vdW-DF gives Nb₂W₄PtAl (Pm) a density of states within about 0.4 eV of the Fermi level of 0.946 states/eV per atom.

r2SCAN predicts that a neutral Nb-site vacancy (site 1 of 5) in Nb₁₄WFe (P4/mmm) (32-atom host supercell) has a density of states within about 0.4 eV of the Fermi level of 1.115 states/eV per atom.

r2SCAN+rVV10 predicts that a neutral Ta-site vacancy in HfTaSnS₆ (P3m1) (36-atom host supercell) has a density of states within about 0.4 eV of the Fermi level of 0.188 states/eV per atom.

LDA predicts that Ti12Al6C5N (P-31m) has a density of states within about 0.4 eV of the Fermi level of 0.409 states/eV per atom.

r2SCAN+rVV10 gives a neutral Cu-site vacancy (10-fold site) in YNi₄Cu₈ (C2/m) (26-atom host supercell) a density of states within about 0.4 eV of the Fermi level of 0.619 states/eV per atom.

HSE06 predicts that a neutral Ni-site vacancy (5-fold site) in Ni₄GeSi (P4mm) (24-atom host supercell) has a density of states within about 0.4 eV of the Fermi level of 0.210 states/eV per atom.

vdW-DF-cx gives Al incorporated on the Ge sublattice (site 3 of 3) in Ge₃Bi₂Te₆ (P1) (1 of 9 replaced) a density of states within about 0.4 eV of the Fermi level of 0.227 states/eV per atom.

BLYP predicts that La₂CuGa₄Al₃ (C222) has a density of states within about 0.4 eV of the Fermi level of 0.332 states/eV per atom.

rev-vdW-DF2 gives a neutral Sb-site vacancy in SrScSb (I4/mmm) (30-atom host supercell) a density of states within about 0.4 eV of the Fermi level of 1.187 states/eV per atom.

HSE06 predicts that Bi incorporated on the Sc sublattice (next to 3 Se) in Sc₇Co₂Se₂ (Imm2) (1 of 21 replaced) has a density of states within about 0.4 eV of the Fermi level of 0.472 states/eV per atom.

HSE06 gives Sn₈Ge₇Si (P3m1) (remark: doubtful) a density of states within about 0.4 eV of the Fermi level of 0.079 states/eV per atom.

HSE06 predicts that RuIrCu₂Al₈ (C222) has a density of states within about 0.4 eV of the Fermi level of 0.315 states/eV per atom.

mBEEF gives Sc₆Ir₅Pt (Cmmm) a density of states within about 0.4 eV of the Fermi level of 0.319 states/eV per atom.

HSE06 gives TiTa₃Nb₂Ge₃ (R3) a density of states within about 0.4 eV of the Fermi level of 0.386 states/eV per atom.

HSE06 predicts that Ga incorporated on the Ge sublattice in SrPdAgGe₂ (I4̄m2) (1 of 10 replaced) has a density of states within about 0.4 eV of the Fermi level of 0.369 states/eV per atom.

SG4 gives Ga incorporated on the B sublattice in NbPtB (Cmcm) (1 of 10 replaced) a density of states within about 0.4 eV of the Fermi level of 0.424 states/eV per atom.

PBEsol predicts that In substituting for Pd (next to 3 Au, 5 Mg and 4 Pd) in Mg4Pd5Au4 (P-1) (1 in 10) has a density of states within about 0.4 eV of the Fermi level of 0.324 states/eV per atom.

HSE06 gives niobium dioxide (Pnma) a density of states within about 0.4 eV of the Fermi level of 0.220 states/eV per atom.

HSE06+D3(BJ) predicts that a neutral Ti-site vacancy in Zr₂Ti₂Se₅Te₃ (P1) (36-atom host supercell) has a density of states within about 0.4 eV of the Fermi level of 0.216 states/eV per atom.

optB88-vdW gives Mn₁₆SiGe (C2/m) a density of states within about 0.4 eV of the Fermi level of 1.271 states/eV per atom.

r2SCAN gives a neutral Ba-site vacancy in BaInP (P4/nmm) (24-atom host supercell) a density of states within about 0.4 eV of the Fermi level of 0.444 states/eV per atom.

HSE06 gives As incorporated on the Ge sublattice (site 2 of 7) in SnGe₆ (Imm2) (1 of 24 replaced) a density of states within about 0.4 eV of the Fermi level of 0.137 states/eV per atom.

LDA gives Sn incorporated on the Zn sublattice in Ti₄AuZnC₂ (P6̄m2) (1 of 4 replaced) a density of states within about 0.4 eV of the Fermi level of 0.688 states/eV per atom.

PBEsol predicts that TiCr (P63/mmc) has a density of states within about 0.4 eV of the Fermi level of 1.225 states/eV per atom.

HSE06 predicts that a neutral Ta vacancy (next to 8 Mo) in Ta4Mo3Ir (Pmmm) (32-atom cell) has a density of states within about 0.4 eV of the Fermi level of 0.499 states/eV per atom.

r2SCAN predicts that a neutral Cd-site vacancy (site 2 of 3) in Cd₅Sn₃Se₈ (R3̄m) (32-atom host supercell) has a density of states within about 0.4 eV of the Fermi level of 0.213 states/eV per atom.

HSE06 gives Pb substituting for Ga in Sr4GaSi3 (Pmm2) (1 in 4) (remark: doubtful: the average over energy may be far from the value at the Fermi level itself, and can even change the other way) a density of states within about 0.4 eV of the Fermi level of 0.245 states/eV per atom.

HSE06 predicts that Mg incorporated on the In sublattice in InCrO₂ (R3̄m) (1 of 7 replaced) has a density of states within about 0.4 eV of the Fermi level of 0.048 states/eV per atom, a spin polarisation near the Fermi level of 8.50 %, a net spin moment of the cell of 20.59 μB and a largest spin moment on one atom of 2.630 μB.

LDA gives Co₂Ni₃Cu₂Al₇ (Amm2) a density of states within about 0.4 eV of the Fermi level of 0.390 states/eV per atom.

r2SCAN+D3(BJ) predicts that a neutral Ir-on-Zr antisite in Zr₂IrPt₃Si₄ (P4̄m2) (40-atom host supercell) has a density of states within about 0.4 eV of the Fermi level of 0.287 states/eV per atom.

HSE06 gives a neutral Ru-on-Nb antisite in YNb2Ru3 (P4/mmm) (24-atom cell) a density of states within about 0.4 eV of the Fermi level of 0.576 states/eV per atom.

HSE06 gives Ga incorporated on the Zn sublattice in Ta₂MoZn (P4/mmm) (1 of 8 replaced) a density of states within about 0.4 eV of the Fermi level of 0.309 states/eV per atom.